Simulation summary

r2SCAN with HSE06 band edges run on Cu2MgSiSeS3 (space group Cm), Mn on Mg's site, in the growth that favours it most finished: formation energy with Fermi level at valence band top (charge 0) = -0.02 eV
r2SCAN with HSE06 band edges run on MgSeO4 (space group Pnma), O vacancy, site 4c at 0.12 0.25 0.79, in equilibrium with the phases into which the crystal would decompose (remark: further charges may be stable) finished: formation energy with Fermi level at valence band top (charge +2) = -1.56 eV, formation energy with Fermi level at valence band top (charge +1) = -0.80 eV, formation energy with Fermi level at valence band top (charge 0) = 0.78 eV
r2SCAN with HSE06 band edges run on Ba4Nb2TeO12 (space group R3m), interstitial O, in the growth that favours it most finished: formation energy with Fermi level at valence band top (charge +3) = -0.22 eV
r2SCAN with HSE06 band edges run on MgSO4·H2O (space group C2/c), interstitial O, in the growth that favours it most finished: formation energy with Fermi level at valence band top (charge +2) = 1.02 eV
r2SCAN with HSE06 band edges run on Al11O15N (space group P1), S on N's site, in the growth that favours it most (remark: further charges may be stable) finished: formation energy with Fermi level at valence band top (charge +1) = -1.19 eV
r2SCAN+rVV10 with HSE06 band edges run on alpha-hafnium molybdate, Mo self-interstitial, growth conditions giving the lowest defect formation energy finished: formation energy with Fermi level at valence band top (charge +6) = -10.64 eV, formation energy with Fermi level at valence band top (charge +5) = -9.66 eV, formation energy with Fermi level at valence band top (charge +4) = -8.10 eV, formation energy with Fermi level at valence band top (charge +3) = -6.05 eV, formation energy with Fermi level at valence band top (charge +2) = -2.26 eV
r2SCAN with HSE06 band edges run on clinoenstatite (magnesium metasilicate), Ni atom occupying a Mg lattice site, crystallographic site 4e at (0.25, 0.65, 0.47), synthesis conditions most favoring the defect (remark: further charges may be stable) finished: formation energy with Fermi level at valence band top (charge +2) = -1.53 eV, formation energy with Fermi level at valence band top (charge +1) = -1.18 eV, formation energy with Fermi level at valence band top (charge 0) = 0.13 eV
r2SCAN+rVV10 with HSE06 band edges run on C10H8N6Se2Zn (space group Cmce, orthorhombic), S atom occupying a N lattice site, 8f (0, 0.1, 0.86), at equilibrium with the competing phases the host would decompose into finished: formation energy with Fermi level at valence band top (charge +1) = 0.24 eV
r2SCAN with HSE06 band edges run on CaGe4O9 (space group C2), Al on Ge's site, site 4c at 0.22 0.29 0.32, in the growth that favours it most (remark: further charges may be stable) finished: formation energy with Fermi level at valence band top (charge 0) = 2.44 eV, formation energy with Fermi level at valence band top (charge -1) = 3.67 eV
r2SCAN with HSE06 band edges run on alpha-quartz germania (space group P3_121, trigonal), Tb atom occupying a Ge lattice site, growth conditions giving the lowest defect formation energy (remark: further charges may be stable) finished: formation energy with Fermi level at valence band top (charge +3) = 0.27 eV, formation energy with Fermi level at valence band top (charge +2) = 1.25 eV, formation energy with Fermi level at valence band top (charge +1) = 2.59 eV, formation energy with Fermi level at valence band top (charge 0) = 3.83 eV, formation energy with Fermi level at valence band top (charge -1) = 6.18 eV
r2SCAN with HSE06 band edges run on Bi12O20Ti (space group I23, cubic), O self-interstitial, growth conditions giving the lowest defect formation energy (remark: further charges may be stable) finished: formation energy with Fermi level at valence band top (charge +2) = 0.12 eV
r2SCAN with HSE06 band edges run on Ba4O9Ta2 (space group P6_3/m, hexagonal), Cl atom occupying an O lattice site, 12i site at (0.11, 0.36, 0.61), under the growth conditions most favorable for the defect (remark: further charges may be stable) finished: formation energy with Fermi level at valence band top (charge +1) = -2.18 eV
r2SCAN with HSE06 band edges run on CaO6Sc2Ti (space group R3, rhombohedral), vacancy on the Ca sublattice, growth conditions giving the lowest defect formation energy finished: formation energy with Fermi level at valence band top (charge +2) = 0.52 eV
r2SCAN with HSE06 band edges run on BaSn2O3 (space group C2/c), interstitial H, in the growth that favours it most finished: formation energy with Fermi level at valence band top (charge +1) = 0.18 eV
r2SCAN with HSE06 band edges run on BaMgO2 (space group Cmcm, orthorhombic), La atom occupying a Ba lattice site, growth conditions giving the lowest defect formation energy (remark: further charges may be stable) finished: formation energy with Fermi level at valence band top (charge +1) = -3.09 eV
r2SCAN with HSE06 band edges run on Ca2Li4MgN6Si2 (space group C2/m, monoclinic), Cu atom occupying a Mg lattice site, growth conditions giving the lowest defect formation energy finished: formation energy with Fermi level at valence band top (charge +1) = 0.50 eV